Relaxed structures from a DFT study of ZrO2 (P21/c); baddeleyite structure, axes a < b < c, β = 99°, in shear on (110) along [001]

They can include metastable forms, forms that only their symmetry keeps from distorting, and reference structures, such as a clean host or a free molecule. Many lattices were held, and may come from another functional.

The crystal (ZrO2), relaxed in r2SCAN with its shear strain held at 1.4% and its other strains free:
{"group": "P-1", "cell": {"a": 5.138, "b": 5.232, "c": 5.327, "alpha": 89.5, "beta": 81.21, "gamma": 89.99}, "sites": [["O", "2i", 0.0704, 0.6651, 0.6563], ["O", "2i", 0.0705, 0.8348, 0.1564], ["O", "2i", 0.4493, 0.2578, 0.0221], ["O", "2i", 0.4495, 0.2424, 0.5223], ["Zr", "2i", 0.2755, 0.9578, 0.7896], ["Zr", "2i", 0.2767, 0.5408, 0.2898]]}

The crystal (ZrO2), relaxed in r2SCAN with its shear strain held at 3.5% and its other strains free:
{"group": "P-1", "cell": {"a": 5.115, "b": 5.242, "c": 5.321, "alpha": 88.76, "beta": 82.13, "gamma": 89.98}, "sites": [["O", "2i", 0.0728, 0.662, 0.6582], ["O", "2i", 0.0731, 0.838, 0.1584], ["O", "2i", 0.4486, 0.2586, 0.022], ["O", "2i", 0.4493, 0.2418, 0.5226], ["Zr", "2i", 0.2744, 0.9578, 0.7888], ["Zr", "2i", 0.2774, 0.539, 0.289]]}

The crystal (ZrO2), relaxed in r2SCAN with its shear strain held at 7% and its other strains free:
{"group": "P-1", "cell": {"a": 5.079, "b": 5.261, "c": 5.31, "alpha": 92.46, "beta": 96.29, "gamma": 90.04}, "sites": [["O", "2i", 0.0761, 0.6573, 0.3379], ["O", "2i", 0.0777, 0.8432, 0.8383], ["O", "2i", 0.4479, 0.2598, 0.9785], ["O", "2i", 0.4493, 0.2412, 0.4767], ["Zr", "2i", 0.2723, 0.9581, 0.2126], ["Zr", "2i", 0.2784, 0.536, 0.7131]]}

The crystal (ZrO2), relaxed in r2SCAN with its shear strain held at 10.5% and its other strains free:
{"group": "P-1", "cell": {"a": 5.051, "b": 5.28, "c": 5.301, "alpha": 93.69, "beta": 94.7, "gamma": 90.17}, "sites": [["O", "2i", 0.0783, 0.6534, 0.3329], ["O", "2i", 0.0823, 0.848, 0.8349], ["O", "2i", 0.4479, 0.2607, 0.9791], ["O", "2i", 0.4494, 0.241, 0.4757], ["Zr", "2i", 0.2695, 0.959, 0.2139], ["Zr", "2i", 0.2796, 0.533, 0.7162]]}

The crystal (ZrO2), relaxed in r2SCAN with its shear strain held at 8.75% and its other strains free:
{"group": "P-1", "cell": {"a": 5.064, "b": 5.271, "c": 5.305, "alpha": 93.08, "beta": 95.5, "gamma": 90.1}, "sites": [["O", "2i", 0.0774, 0.6551, 0.3354], ["O", "2i", 0.08, 0.8458, 0.8365], ["O", "2i", 0.4478, 0.2603, 0.9788], ["O", "2i", 0.4493, 0.241, 0.4763], ["Zr", "2i", 0.271, 0.9585, 0.2133], ["Zr", "2i", 0.279, 0.5345, 0.7145]]}

The crystal (ZrO2), relaxed in r2SCAN with its shear strain held at 12.25% and its other strains free:
{"group": "P-1", "cell": {"a": 5.04, "b": 5.29, "c": 5.298, "alpha": 94.31, "beta": 93.91, "gamma": 90.28}, "sites": [["O", "2i", 0.0788, 0.6522, 0.3299], ["O", "2i", 0.0846, 0.8499, 0.8334], ["O", "2i", 0.4481, 0.261, 0.9794], ["O", "2i", 0.4495, 0.2412, 0.4751], ["Zr", "2i", 0.2677, 0.9599, 0.2145], ["Zr", "2i", 0.2804, 0.5312, 0.7183]]}

The crystal (ZrO2), relaxed in r2SCAN with its shear strain held at 13.56% and its other strains free:
{"group": "P-1", "cell": {"a": 5.035, "b": 5.295, "c": 5.301, "alpha": 94.78, "beta": 93.34, "gamma": 90.39}, "sites": [["O", "2i", 0.0784, 0.6524, 0.3282], ["O", "2i", 0.0859, 0.8502, 0.8331], ["O", "2i", 0.4485, 0.2609, 0.9791], ["O", "2i", 0.4496, 0.2417, 0.4741], ["Zr", "2i", 0.2658, 0.9608, 0.2148], ["Zr", "2i", 0.2813, 0.5295, 0.7203]]}

The crystal (ZrO2), relaxed in r2SCAN with its shear strain held at 13.13% and its other strains free:
{"group": "P-1", "cell": {"a": 5.042, "b": 5.289, "c": 5.315, "alpha": 94.68, "beta": 93.6, "gamma": 90.38}, "sites": [["O", "2i", 0.0767, 0.6559, 0.3326], ["O", "2i", 0.0836, 0.8465, 0.8364], ["O", "2i", 0.4487, 0.2606, 0.9777], ["O", "2i", 0.4498, 0.242, 0.4728], ["Zr", "2i", 0.2659, 0.9604, 0.2144], ["Zr", "2i", 0.2813, 0.5298, 0.7192]]}

The crystal (ZrO2), relaxed in PBEsol with its shear strain held at 1.4% and its other strains free:
{"group": "P-1", "cell": {"a": 5.113, "b": 5.219, "c": 5.292, "alpha": 89.51, "beta": 81.01, "gamma": 89.99}, "sites": [["O", "2i", 0.0717, 0.6613, 0.6597], ["O", "2i", 0.0718, 0.8386, 0.1599], ["O", "2i", 0.4482, 0.2583, 0.0203], ["O", "2i", 0.4486, 0.2418, 0.5205], ["Zr", "2i", 0.2765, 0.9566, 0.7899], ["Zr", "2i", 0.2777, 0.542, 0.29]]}

The crystal (ZrO2), relaxed in PBEsol with its shear strain held at 3.5% and its other strains free:
{"group": "P-1", "cell": {"a": 5.088, "b": 5.23, "c": 5.284, "alpha": 88.79, "beta": 81.96, "gamma": 89.97}, "sites": [["O", "2i", 0.0745, 0.6576, 0.6619], ["O", "2i", 0.0747, 0.8423, 0.1621], ["O", "2i", 0.4473, 0.2592, 0.0199], ["O", "2i", 0.4484, 0.2411, 0.5205], ["Zr", "2i", 0.2756, 0.9565, 0.789], ["Zr", "2i", 0.2783, 0.5402, 0.2892]]}

The crystal (ZrO2), relaxed in PBEsol with its shear strain held at 7% and its other strains free:
{"group": "P-1", "cell": {"a": 5.049, "b": 5.25, "c": 5.266, "alpha": 87.62, "beta": 83.59, "gamma": 90.0}, "sites": [["O", "2i", 0.0788, 0.6513, 0.6667], ["O", "2i", 0.0801, 0.8489, 0.1663], ["O", "2i", 0.4463, 0.2606, 0.0188], ["O", "2i", 0.4486, 0.2401, 0.5206], ["Zr", "2i", 0.2738, 0.9568, 0.7873], ["Zr", "2i", 0.2791, 0.5373, 0.2869]]}

The crystal (ZrO2), relaxed in PBEsol with its shear strain held at 10.5% and its other strains free:
{"group": "P-1", "cell": {"a": 5.018, "b": 5.245, "c": 5.271, "alpha": 93.52, "beta": 90.07, "gamma": 94.71}, "sites": [["O", "2i", 0.0824, 0.3271, 0.6457], ["O", "2i", 0.0857, 0.8291, 0.8554], ["O", "2i", 0.4461, 0.9826, 0.2616], ["O", "2i", 0.4492, 0.4794, 0.2396], ["Zr", "2i", 0.2715, 0.2146, 0.958], ["Zr", "2i", 0.2795, 0.7164, 0.5344]]}

The crystal (ZrO2), relaxed in PBEsol with its shear strain held at 14% and its other strains free:
{"group": "P-1", "cell": {"a": 4.997, "b": 5.222, "c": 5.289, "alpha": 94.62, "beta": 90.22, "gamma": 92.96}, "sites": [["O", "2i", 0.0845, 0.3184, 0.6409], ["O", "2i", 0.0913, 0.8241, 0.8612], ["O", "2i", 0.4463, 0.9843, 0.2619], ["O", "2i", 0.45, 0.4795, 0.24], ["Zr", "2i", 0.2684, 0.2168, 0.9601], ["Zr", "2i", 0.2803, 0.7216, 0.5312]]}

The crystal (ZrO2), relaxed in PBEsol with its shear strain held at 12.25% and its other strains free:
{"group": "P-1", "cell": {"a": 5.006, "b": 5.234, "c": 5.28, "alpha": 94.07, "beta": 90.14, "gamma": 93.85}, "sites": [["O", "2i", 0.0836, 0.323, 0.6432], ["O", "2i", 0.0885, 0.8267, 0.8583], ["O", "2i", 0.4461, 0.9834, 0.2618], ["O", "2i", 0.4496, 0.4794, 0.2397], ["Zr", "2i", 0.2701, 0.2157, 0.9589], ["Zr", "2i", 0.2799, 0.7188, 0.5328]]}

The crystal (ZrO2), relaxed in PBEsol with its shear strain held at 15.75% and its other strains free:
{"group": "P-1", "cell": {"a": 4.99, "b": 5.208, "c": 5.298, "alpha": 95.13, "beta": 90.34, "gamma": 92.05}, "sites": [["O", "2i", 0.085, 0.312, 0.6387], ["O", "2i", 0.0941, 0.8212, 0.8638], ["O", "2i", 0.4465, 0.9852, 0.2616], ["O", "2i", 0.4506, 0.4797, 0.2405], ["Zr", "2i", 0.2664, 0.2179, 0.962], ["Zr", "2i", 0.2808, 0.7252, 0.5293]]}

The crystal (ZrO2), relaxed in PBEsol with its shear strain held at 17.06% and its other strains free:
{"group": "P-1", "cell": {"a": 4.987, "b": 5.195, "c": 5.304, "alpha": 95.47, "beta": 90.45, "gamma": 91.3}, "sites": [["O", "2i", 0.0852, 0.3051, 0.6368], ["O", "2i", 0.0964, 0.8181, 0.8661], ["O", "2i", 0.4466, 0.9861, 0.2609], ["O", "2i", 0.451, 0.4802, 0.2414], ["Zr", "2i", 0.2648, 0.219, 0.964], ["Zr", "2i", 0.2812, 0.7289, 0.5277]]}

The crystal (ZrO2), relaxed in PBEsol with its shear strain held at 16.63% and its other strains free:
{"group": "P-1", "cell": {"a": 4.986, "b": 5.181, "c": 5.303, "alpha": 95.24, "beta": 90.37, "gamma": 91.4}, "sites": [["O", "2i", 0.0866, 0.3039, 0.6348], ["O", "2i", 0.0966, 0.8163, 0.8678], ["O", "2i", 0.4464, 0.987, 0.261], ["O", "2i", 0.4511, 0.4815, 0.2411], ["Zr", "2i", 0.2657, 0.2197, 0.9637], ["Zr", "2i", 0.2804, 0.7286, 0.5284]]}

The crystal (ZrO2), relaxed in RPBE with its shear strain held at 1.4% and its other strains free:
{"group": "P-1", "cell": {"a": 5.215, "b": 5.272, "c": 5.432, "alpha": 89.46, "beta": 80.84, "gamma": 89.98}, "sites": [["O", "2i", 0.0632, 0.822, 0.1455], ["O", "2i", 0.0633, 0.6779, 0.6452], ["O", "2i", 0.4526, 0.2434, 0.5288], ["O", "2i", 0.4528, 0.2569, 0.0289], ["Zr", "2i", 0.2737, 0.9548, 0.7887], ["Zr", "2i", 0.2755, 0.5436, 0.289]]}

The crystal (ZrO2), relaxed in RPBE with its shear strain held at 3.5% and its other strains free:
{"group": "P-1", "cell": {"a": 5.198, "b": 5.276, "c": 5.437, "alpha": 88.62, "beta": 81.67, "gamma": 89.99}, "sites": [["O", "2i", 0.0637, 0.6781, 0.6444], ["O", "2i", 0.064, 0.8218, 0.1448], ["O", "2i", 0.4521, 0.2436, 0.5302], ["O", "2i", 0.4531, 0.2575, 0.0299], ["Zr", "2i", 0.2717, 0.9545, 0.788], ["Zr", "2i", 0.2768, 0.5414, 0.2885]]}

The crystal (ZrO2), relaxed in RPBE with its shear strain held at 7% and its other strains free:
{"group": "P-1", "cell": {"a": 5.177, "b": 5.278, "c": 5.459, "alpha": 92.75, "beta": 96.93, "gamma": 90.05}, "sites": [["O", "2i", 0.0621, 0.6825, 0.3602], ["O", "2i", 0.0631, 0.8174, 0.8596], ["O", "2i", 0.4523, 0.2446, 0.4651], ["O", "2i", 0.4545, 0.2578, 0.9661], ["Zr", "2i", 0.2671, 0.9548, 0.2137], ["Zr", "2i", 0.2786, 0.5374, 0.7134]]}

The crystal (ZrO2), relaxed in RPBE with its shear strain held at 10.5% and its other strains free:
{"group": "P-1", "cell": {"a": 5.17, "b": 5.271, "c": 5.5, "alpha": 94.17, "beta": 95.6, "gamma": 90.23}, "sites": [["O", "2i", 0.0564, 0.6931, 0.3698], ["O", "2i", 0.0588, 0.8069, 0.8687], ["O", "2i", 0.4528, 0.2473, 0.4562], ["O", "2i", 0.4591, 0.2573, 0.958], ["Zr", "2i", 0.2585, 0.9565, 0.2156], ["Zr", "2i", 0.2811, 0.5319, 0.7165]]}

The crystal (ZrO2), relaxed in RPBE with its shear strain held at 14% and its other strains free:
{"group": "P-1", "cell": {"a": 5.181, "b": 5.245, "c": 5.563, "alpha": 95.52, "beta": 94.18, "gamma": 90.34}, "sites": [["O", "2i", 0.0436, 0.7122, 0.3857], ["O", "2i", 0.0505, 0.7889, 0.8841], ["O", "2i", 0.4548, 0.2525, 0.4412], ["O", "2i", 0.4686, 0.2552, 0.943], ["Zr", "2i", 0.2433, 0.9632, 0.22], ["Zr", "2i", 0.2842, 0.522, 0.722]]}

The crystal (ZrO2), relaxed in RPBE with its shear strain held at 8.75% and its other strains free:
{"group": "P-1", "cell": {"a": 5.172, "b": 5.276, "c": 5.477, "alpha": 93.46, "beta": 96.26, "gamma": 90.14}, "sites": [["O", "2i", 0.0599, 0.6871, 0.3644], ["O", "2i", 0.0614, 0.8128, 0.8636], ["O", "2i", 0.4525, 0.2457, 0.4612], ["O", "2i", 0.4564, 0.2577, 0.9627], ["Zr", "2i", 0.2634, 0.9553, 0.2145], ["Zr", "2i", 0.2798, 0.5349, 0.7147]]}

The crystal (ZrO2), relaxed in RPBE with its shear strain held at 12.25% and its other strains free:
{"group": "P-1", "cell": {"a": 5.173, "b": 5.262, "c": 5.529, "alpha": 94.88, "beta": 94.93, "gamma": 90.33}, "sites": [["O", "2i", 0.0514, 0.7013, 0.3768], ["O", "2i", 0.0551, 0.7989, 0.8754], ["O", "2i", 0.4534, 0.2495, 0.4496], ["O", "2i", 0.4629, 0.2567, 0.9517], ["Zr", "2i", 0.2521, 0.9587, 0.2171], ["Zr", "2i", 0.2825, 0.5279, 0.7187]]}

The crystal (ZrO2), relaxed in RPBE with its shear strain held at 11.03% and its other strains free:
{"group": "P-1", "cell": {"a": 5.171, "b": 5.268, "c": 5.509, "alpha": 94.39, "beta": 95.39, "gamma": 90.24}, "sites": [["O", "2i", 0.0547, 0.696, 0.3724], ["O", "2i", 0.0573, 0.8039, 0.8712], ["O", "2i", 0.4533, 0.2479, 0.4542], ["O", "2i", 0.4603, 0.2571, 0.956], ["Zr", "2i", 0.2566, 0.9571, 0.2162], ["Zr", "2i", 0.2814, 0.5308, 0.7171]]}
